Calculated properties

Calculations on TbSiBO5 (P31) with r²SCAN yield a formation enthalpy of -3.24 eV per atom.